Benchmark for Gd2GeO5 (P21/c)

### Density
| source | value | notes |
|---|---|---|
| r2SCAN meta-GGA | 7.1 g/cm³ | calculated |
| r2SCAN+rVV10 | 7.2 g/cm³ | calculated |
| measured | 7.07 g/cm³ | - |